Computed values

gaseous SeH(OtBu), name: (tert-butoxo)hydridoselenium by binary-encounter-Bethe (BEB) theory on Hartree-Fock orbitals with an ωB97M-V threshold (remark: not checked against measurements) -> total electron impact ionisation cross-section at 70 eV 16.0 Å², total electron impact ionisation cross-section at 100 eV 15.6 Å², total electron impact ionisation cross-section at 200 eV 12.4 Å², total electron impact ionisation cross-section at 500 eV 7.25 Å², total electron impact ionisation cross-section at 1000 eV 4.39 Å²
gaseous HfHF2, name: difluorohydridohafnium by binary-encounter-Bethe (BEB) theory on Hartree-Fock orbitals with an ωB97M-V threshold (remark: not checked against measurements; Hartree-Fock's electronic state may differ from DFT's) -> total electron impact ionisation cross-section at 70 eV 6.17 Å², total electron impact ionisation cross-section at 100 eV 6.27 Å², total electron impact ionisation cross-section at 200 eV 5.38 Å², total electron impact ionisation cross-section at 500 eV 3.41 Å², total electron impact ionisation cross-section at 1000 eV 2.14 Å²
gaseous SnEt3Cl, name: chlorotriethyltin by binary-encounter-Bethe (BEB) theory on Hartree-Fock orbitals with an ωB97M-V threshold (remark: not checked against measurements) -> total electron impact ionisation cross-section at 70 eV 23.7 Å², total electron impact ionisation cross-section at 100 eV 22.8 Å², total electron impact ionisation cross-section at 200 eV 17.7 Å², total electron impact ionisation cross-section at 500 eV 10.2 Å², total electron impact ionisation cross-section at 1000 eV 6.11 Å²
gaseous GeMe3(NHtBu), name: (tert-butylamino)trimethylgermane by binary-encounter-Bethe (BEB) theory on Hartree-Fock orbitals with an ωB97M-V threshold (remark: not checked against measurements) -> total electron impact ionisation cross-section at 70 eV 25.0 Å², total electron impact ionisation cross-section at 100 eV 24.3 Å², total electron impact ionisation cross-section at 200 eV 19.1 Å², total electron impact ionisation cross-section at 500 eV 11.1 Å², total electron impact ionisation cross-section at 1000 eV 6.70 Å²
gaseous AlH2(NHtBu), name: (tert-butylamido)dihydridoaluminium by binary-encounter-Bethe (BEB) theory on Hartree-Fock orbitals with an ωB97M-V threshold (remark: not checked against measurements) -> total electron impact ionisation cross-section at 70 eV 16.5 Å², total electron impact ionisation cross-section at 100 eV 15.9 Å², total electron impact ionisation cross-section at 200 eV 12.5 Å², total electron impact ionisation cross-section at 500 eV 7.22 Å², total electron impact ionisation cross-section at 1000 eV 4.35 Å²
gaseous IrH2, name: iridium dihydride by binary-encounter-Bethe (BEB) theory on Hartree-Fock orbitals with an ωB97M-V threshold (remark: not checked against measurements; Hartree-Fock's electronic state may differ from DFT's) -> total electron impact ionisation cross-section at 70 eV 7.87 Å², total electron impact ionisation cross-section at 100 eV 7.55 Å², total electron impact ionisation cross-section at 200 eV 5.96 Å², total electron impact ionisation cross-section at 500 eV 3.51 Å², total electron impact ionisation cross-section at 1000 eV 2.13 Å²
gaseous BCl(NH2), name: amidochloroboron by binary-encounter-Bethe (BEB) theory on Hartree-Fock orbitals with an ωB97M-V threshold (remark: not checked against measurements) -> total electron impact ionisation cross-section at 70 eV 7.50 Å², total electron impact ionisation cross-section at 100 eV 7.25 Å², total electron impact ionisation cross-section at 200 eV 5.68 Å², total electron impact ionisation cross-section at 500 eV 3.30 Å², total electron impact ionisation cross-section at 1000 eV 1.99 Å²
gaseous Cu(acac)2, name: bis(acetylacetonato)copper by binary-encounter-Bethe (BEB) theory on Hartree-Fock orbitals with an ωB97M-V threshold (remark: not checked against measurements; Hartree-Fock's electronic state may differ from DFT's) -> total electron impact ionisation cross-section at 70 eV 29.0 Å², total electron impact ionisation cross-section at 100 eV 29.3 Å², total electron impact ionisation cross-section at 200 eV 24.6 Å², total electron impact ionisation cross-section at 500 eV 15.3 Å², total electron impact ionisation cross-section at 1000 eV 9.50 Å²
gaseous BH2, name: boron dihydride by binary-encounter-Bethe (BEB) theory on Hartree-Fock orbitals with an ωB97M-V threshold (remark: not checked against measurements) -> total electron impact ionisation cross-section at 70 eV 3.06 Å², total electron impact ionisation cross-section at 100 eV 2.85 Å², total electron impact ionisation cross-section at 200 eV 2.13 Å², total electron impact ionisation cross-section at 500 eV 1.19 Å², total electron impact ionisation cross-section at 1000 eV 0.711 Å²
gaseous MoClBr3, name: tribromochloromolybdenum by binary-encounter-Bethe (BEB) theory on Hartree-Fock orbitals with an ωB97M-V threshold (remark: not checked against measurements; Hartree-Fock's electronic state may differ from DFT's) -> total electron impact ionisation cross-section at 70 eV 18.2 Å², total electron impact ionisation cross-section at 100 eV 17.3 Å², total electron impact ionisation cross-section at 200 eV 13.3 Å², total electron impact ionisation cross-section at 500 eV 7.63 Å², total electron impact ionisation cross-section at 1000 eV 4.58 Å²
gaseous NMe2, name: dimethylaminyl radical by binary-encounter-Bethe (BEB) theory on Hartree-Fock orbitals with an ωB97M-V threshold (remark: not checked against measurements; its ionization threshold is unsure) -> total electron impact ionisation cross-section at 70 eV 7.40 Å², total electron impact ionisation cross-section at 100 eV 7.31 Å², total electron impact ionisation cross-section at 200 eV 5.90 Å², total electron impact ionisation cross-section at 500 eV 3.49 Å², total electron impact ionisation cross-section at 1000 eV 2.12 Å²
gaseous GaMe2(SH), name: dimethyl(sulfanyl)gallium by binary-encounter-Bethe (BEB) theory on Hartree-Fock orbitals with an ωB97M-V threshold (remark: not checked against measurements) -> total electron impact ionisation cross-section at 70 eV 12.8 Å², total electron impact ionisation cross-section at 100 eV 12.3 Å², total electron impact ionisation cross-section at 200 eV 9.68 Å², total electron impact ionisation cross-section at 500 eV 5.76 Å², total electron impact ionisation cross-section at 1000 eV 3.55 Å²
gaseous InCl2(AsH3), name: (arsine)dichloroindium by binary-encounter-Bethe (BEB) theory on Hartree-Fock orbitals with an ωB97M-V threshold (remark: not checked against measurements) -> total electron impact ionisation cross-section at 70 eV 15.1 Å², total electron impact ionisation cross-section at 100 eV 14.4 Å², total electron impact ionisation cross-section at 200 eV 11.2 Å², total electron impact ionisation cross-section at 500 eV 6.54 Å², total electron impact ionisation cross-section at 1000 eV 3.97 Å²
gaseous AuH, name: gold monohydride by binary-encounter-Bethe (BEB) theory on Hartree-Fock orbitals with an ωB97M-V threshold (remark: not checked against measurements; Hartree-Fock's electronic state may differ from DFT's) -> total electron impact ionisation cross-section at 70 eV 6.36 Å², total electron impact ionisation cross-section at 100 eV 6.25 Å², total electron impact ionisation cross-section at 200 eV 5.13 Å², total electron impact ionisation cross-section at 500 eV 3.12 Å², total electron impact ionisation cross-section at 1000 eV 1.93 Å²
gaseous Sn(OMe)3, name: trimethoxotin by binary-encounter-Bethe (BEB) theory on Hartree-Fock orbitals with an ωB97M-V threshold (remark: not checked against measurements) -> total electron impact ionisation cross-section at 70 eV 15.9 Å², total electron impact ionisation cross-section at 100 eV 15.9 Å², total electron impact ionisation cross-section at 200 eV 13.0 Å², total electron impact ionisation cross-section at 500 eV 7.84 Å², total electron impact ionisation cross-section at 1000 eV 4.79 Å²
gaseous SeO(OH), name: hydroxooxoselenium by binary-encounter-Bethe (BEB) theory on Hartree-Fock orbitals with an ωB97M-V threshold (remark: not checked against measurements) -> total electron impact ionisation cross-section at 70 eV 6.22 Å², total electron impact ionisation cross-section at 100 eV 6.27 Å², total electron impact ionisation cross-section at 200 eV 5.23 Å², total electron impact ionisation cross-section at 500 eV 3.20 Å², total electron impact ionisation cross-section at 1000 eV 1.97 Å²
gaseous Si5H12, name: neopentasilane by binary-encounter-Bethe (BEB) theory on Hartree-Fock orbitals with an ωB97M-V threshold (remark: not checked against measurements) -> total electron impact ionisation cross-section at 70 eV 21.1 Å², total electron impact ionisation cross-section at 100 eV 19.4 Å², total electron impact ionisation cross-section at 200 eV 14.2 Å², total electron impact ionisation cross-section at 500 eV 7.77 Å², total electron impact ionisation cross-section at 1000 eV 4.58 Å²
gaseous [CuH]2, name: copper monohydride dimer by binary-encounter-Bethe (BEB) theory on Hartree-Fock orbitals with an ωB97M-V threshold (remark: not checked against measurements; its ionization threshold is unsure; Hartree-Fock's electronic state may differ from DFT's) -> total electron impact ionisation cross-section at 70 eV 7.07 Å², total electron impact ionisation cross-section at 100 eV 7.32 Å², total electron impact ionisation cross-section at 200 eV 6.83 Å², total electron impact ionisation cross-section at 500 eV 4.90 Å², total electron impact ionisation cross-section at 1000 eV 3.29 Å²
gaseous Ti(NH2)4, name: tetraamidotitanium by binary-encounter-Bethe (BEB) theory on Hartree-Fock orbitals with an ωB97M-V threshold (remark: not checked against measurements; Hartree-Fock's electronic state may differ from DFT's) -> total electron impact ionisation cross-section at 70 eV 14.3 Å², total electron impact ionisation cross-section at 100 eV 14.1 Å², total electron impact ionisation cross-section at 200 eV 11.4 Å², total electron impact ionisation cross-section at 500 eV 6.82 Å², total electron impact ionisation cross-section at 1000 eV 4.17 Å²
gaseous NbFCl2, name: dichlorofluoroniobium by binary-encounter-Bethe (BEB) theory on Hartree-Fock orbitals with an ωB97M-V threshold (remark: not checked against measurements; Hartree-Fock's electronic state may differ from DFT's) -> total electron impact ionisation cross-section at 70 eV 11.0 Å², total electron impact ionisation cross-section at 100 eV 10.8 Å², total electron impact ionisation cross-section at 200 eV 8.73 Å², total electron impact ionisation cross-section at 500 eV 5.22 Å², total electron impact ionisation cross-section at 1000 eV 3.19 Å²
gaseous SiCpCl, name: chloro(cyclopentadienyl)silicon by binary-encounter-Bethe (BEB) theory on Hartree-Fock orbitals with an ωB97M-V threshold (remark: not checked against measurements) -> total electron impact ionisation cross-section at 70 eV 17.1 Å², total electron impact ionisation cross-section at 100 eV 16.3 Å², total electron impact ionisation cross-section at 200 eV 12.6 Å², total electron impact ionisation cross-section at 500 eV 7.27 Å², total electron impact ionisation cross-section at 1000 eV 4.37 Å²
gaseous SiMe(SH), name: methyl(sulfanyl)silicon by binary-encounter-Bethe (BEB) theory on Hartree-Fock orbitals with an ωB97M-V threshold (remark: not checked against measurements) -> total electron impact ionisation cross-section at 70 eV 10.6 Å², total electron impact ionisation cross-section at 100 eV 9.86 Å², total electron impact ionisation cross-section at 200 eV 7.35 Å², total electron impact ionisation cross-section at 500 eV 4.10 Å², total electron impact ionisation cross-section at 1000 eV 2.44 Å²
gaseous Te(iPr)Cl, name: chloro(isopropyl)tellurium by binary-encounter-Bethe (BEB) theory on Hartree-Fock orbitals with an ωB97M-V threshold (remark: not checked against measurements) -> total electron impact ionisation cross-section at 70 eV 16.1 Å², total electron impact ionisation cross-section at 100 eV 15.3 Å², total electron impact ionisation cross-section at 200 eV 11.7 Å², total electron impact ionisation cross-section at 500 eV 6.64 Å², total electron impact ionisation cross-section at 1000 eV 3.97 Å²
gaseous Ru(OAc)3, name: tris(acetato)ruthenium by binary-encounter-Bethe (BEB) theory on Hartree-Fock orbitals with an ωB97M-V threshold (remark: not checked against measurements; its ionization threshold is unsure; Hartree-Fock's electronic state may differ from DFT's) -> total electron impact ionisation cross-section at 70 eV 23.8 Å², total electron impact ionisation cross-section at 100 eV 24.4 Å², total electron impact ionisation cross-section at 200 eV 20.9 Å², total electron impact ionisation cross-section at 500 eV 13.0 Å², total electron impact ionisation cross-section at 1000 eV 8.07 Å²
gaseous TaOI2, name: diiodooxotantalum by binary-encounter-Bethe (BEB) theory on Hartree-Fock orbitals with an ωB97M-V threshold (remark: not checked against measurements; Hartree-Fock's electronic state may differ from DFT's) -> total electron impact ionisation cross-section at 70 eV 14.9 Å², total electron impact ionisation cross-section at 100 eV 14.0 Å², total electron impact ionisation cross-section at 200 eV 10.7 Å², total electron impact ionisation cross-section at 500 eV 6.09 Å², total electron impact ionisation cross-section at 1000 eV 3.66 Å²
gaseous AsH2(OiPr), name: isopropoxyarsine by binary-encounter-Bethe (BEB) theory on Hartree-Fock orbitals with an ωB97M-V threshold (remark: not checked against measurements) -> total electron impact ionisation cross-section at 70 eV 13.5 Å², total electron impact ionisation cross-section at 100 eV 13.2 Å², total electron impact ionisation cross-section at 200 eV 10.5 Å², total electron impact ionisation cross-section at 500 eV 6.12 Å², total electron impact ionisation cross-section at 1000 eV 3.71 Å²
gaseous Sn(OH)(OiPr), name: hydroxo(isopropoxo)tin by binary-encounter-Bethe (BEB) theory on Hartree-Fock orbitals with an ωB97M-V threshold (remark: not checked against measurements) -> total electron impact ionisation cross-section at 70 eV 14.6 Å², total electron impact ionisation cross-section at 100 eV 14.4 Å², total electron impact ionisation cross-section at 200 eV 11.6 Å², total electron impact ionisation cross-section at 500 eV 6.86 Å², total electron impact ionisation cross-section at 1000 eV 4.18 Å²
gaseous AlMe2(OPh), name: dimethyl(phenoxo)aluminium by binary-encounter-Bethe (BEB) theory on Hartree-Fock orbitals with an ωB97M-V threshold (remark: not checked against measurements) -> total electron impact ionisation cross-section at 70 eV 22.3 Å², total electron impact ionisation cross-section at 100 eV 21.7 Å², total electron impact ionisation cross-section at 200 eV 17.2 Å², total electron impact ionisation cross-section at 500 eV 10.1 Å², total electron impact ionisation cross-section at 1000 eV 6.11 Å²
gaseous CoH(CO), name: carbonylhydridocobalt by binary-encounter-Bethe (BEB) theory on Hartree-Fock orbitals with an ωB97M-V threshold (remark: not checked against measurements; Hartree-Fock's electronic state may differ from DFT's) -> total electron impact ionisation cross-section at 70 eV 6.38 Å², total electron impact ionisation cross-section at 100 eV 6.46 Å², total electron impact ionisation cross-section at 200 eV 5.66 Å², total electron impact ionisation cross-section at 500 eV 3.73 Å², total electron impact ionisation cross-section at 1000 eV 2.39 Å²
gaseous AlCl2(Me-amd), name: dichloro(N,N'-dimethylacetamidinato)aluminium by binary-encounter-Bethe (BEB) theory on Hartree-Fock orbitals with an ωB97M-V threshold (remark: not checked against measurements) -> total electron impact ionisation cross-section at 70 eV 21.8 Å², total electron impact ionisation cross-section at 100 eV 21.2 Å², total electron impact ionisation cross-section at 200 eV 16.8 Å², total electron impact ionisation cross-section at 500 eV 9.81 Å², total electron impact ionisation cross-section at 1000 eV 5.93 Å²
gaseous CFI3, name: fluorotriiodomethane by binary-encounter-Bethe (BEB) theory on Hartree-Fock orbitals with an ωB97M-V threshold (remark: not checked against measurements) -> total electron impact ionisation cross-section at 70 eV 17.0 Å², total electron impact ionisation cross-section at 100 eV 15.9 Å², total electron impact ionisation cross-section at 200 eV 11.9 Å², total electron impact ionisation cross-section at 500 eV 6.75 Å², total electron impact ionisation cross-section at 1000 eV 4.03 Å²
gaseous In(NCO)2, name: bis(isocyanato)indium by binary-encounter-Bethe (BEB) theory on Hartree-Fock orbitals with an ωB97M-V threshold (remark: not checked against measurements) -> total electron impact ionisation cross-section at 70 eV 11.2 Å², total electron impact ionisation cross-section at 100 eV 11.5 Å², total electron impact ionisation cross-section at 200 eV 9.96 Å², total electron impact ionisation cross-section at 500 eV 6.31 Å², total electron impact ionisation cross-section at 1000 eV 3.96 Å²